First-principles data

MgAl2Ta2WN6 (space group Cmcm) by r2SCAN meta-GGA => density 10.33 g/cm³, energy above competing phases 73 meV/atom, cohesive energy 6.41 eV/atom
NaLi2Sr8Cu2Si4I2Cl3 (space group R-3m) by r2SCAN+rVV10 => density 3.71 g/cm³, energy above competing phases 15 meV/atom, cohesive energy 3.63 eV/atom
Rb3Bi2V3O12 (space group C2/c) by r2SCAN meta-GGA => density 5.09 g/cm³, energy above competing phases -27 meV/atom, cohesive energy 5.02 eV/atom
MoGaAl (space group Cmcm) by r2SCAN meta-GGA => density 7.11 g/cm³, energy above competing phases 18 meV/atom, cohesive energy 4.27 eV/atom, states at Fermi level 0.27 per eV per atom
La4Au3Ge (space group Pmm2) by r2SCAN meta-GGA => density 9.09 g/cm³, energy above competing phases 32 meV/atom, cohesive energy 4.62 eV/atom, states at Fermi level 0.77 per eV per atom
GdFeO3-type erbium aluminate by r2SCAN meta-GGA => density 8.05 g/cm³, energy above competing phases -2 meV/atom
zinc thioaluminate (ZnAl2S4) (space group I-4) by r2SCAN meta-GGA => density 2.82 g/cm³, energy above competing phases -23 meV/atom, cohesive energy 4.12 eV/atom [measured: ZnAl2S4 (P63mc): density = 2.6 g/cm³]
Ba3NF3 (space group R-3) by r2SCAN+rVV10 => density 5.05 g/cm³, energy above competing phases 90 meV/atom, cohesive energy 4.90 eV/atom
Ti2GaSnC (space group R3m) by r2SCAN meta-GGA => density 6.17 g/cm³, energy above competing phases 57 meV/atom, cohesive energy 5.24 eV/atom, states at Fermi level 0.38 per eV per atom
Au5Al6O12 (space group P-62m) by r2SCAN meta-GGA => density 8.56 g/cm³, energy above competing phases 18 meV/atom, cohesive energy 5.33 eV/atom, states at Fermi level 0.26 per eV per atom
ordered ZnGe0.5Si0.5As2 (space group I-4) by r2SCAN meta-GGA => density 5.01 g/cm³, energy above competing phases 0 meV/atom, cohesive energy 3.13 eV/atom
Sc3TiO6 (space group Ia-3) by r2SCAN+U => density 3.96 g/cm³, energy above competing phases -10 meV/atom
Rh4GeAs3 (space group Pm) by r2SCAN meta-GGA => density 9.54 g/cm³, energy above competing phases 7 meV/atom, cohesive energy 4.84 eV/atom, states at Fermi level 0.40 per eV per atom
Cs2B3ON3 (space group P321) by r2SCAN meta-GGA => density 3.52 g/cm³, energy above competing phases 77 meV/atom, cohesive energy 5.41 eV/atom
Ta3Ni4Si2 (space group Cmcm) by r2SCAN meta-GGA => density 12.01 g/cm³, energy above competing phases 5 meV/atom, cohesive energy 6.34 eV/atom, states at Fermi level 0.63 per eV per atom
Mg5PdSn12O30 (space group Amm2) by HSE06 hybrid DFT => density 5.65 g/cm³